Simulation summary

elementary step CH2CH2N(CH2)CH2* + * → CH2CH2NCH2* + CH2* on Al-terminated Ni2Al3(10-11); harmonic transition-state theory on rev-vdW-DF2 (remark: this method missed its lab check on barriers); 200 °C forward rate constant, log10(k/s⁻¹) -1.4; 300 °C forward rate constant, log10(k/s⁻¹) 1.3; 400 °C forward rate constant, log10(k/s⁻¹) 3.2; lg(k_rev/s⁻¹) at 300 °C, site-normalised, unit coverages -4.9